Crystal & System & Functional & Remark & Surface segregation energy from a substitutional site in bulk Ru, solute at its most stable site on either fracture surface (negative if bound) [eV] \\
\hline
hcp-Ru STGB (11-23)[1-100] with F solute & one solute atom per 0.83 nm² & r²SCAN & not checked against measurements; the host has moments that may be an artifact & -5.63 \\